formula	symmetry	case	theory	computed band gap [eV]
Ge$_2$N$_2$O	#9	+1% uniaxial strain parallel to [010]	HSE03	3.76